Computed values

## In17RuNbMo2O36 [P1]
DFT-r2SCAN results
density: 6.91 g/cm³
cohesive energy: 4.79 eV/atom

## YHf₂WRe₅ [Cmcm], (021) surface plane
DFT-r2SCAN results
surface energy: 2.91 J/m2

## K₂MoTeF₁₂ [P1]
DFT-HSE06 results
calculated band gap: 3.02 eV

## SrNiP₂O₇ [P2₁/c]
r2SCAN+U results
shear modulus: 43 GPa
Young's modulus: 108 GPa